## KCuBi2O2Se2 [P-4m2]
HSE06 hybrid DFT results
energy of formation: -0.59 eV per atom